NbTaV₅ (P1̄) by DFT (LDA) (remark: doubtful: it includes the strain energy of another functional's geometry) => energy of mixing from Ta6Nb and V6Nb in the R-3 structure 25.11 meV/atom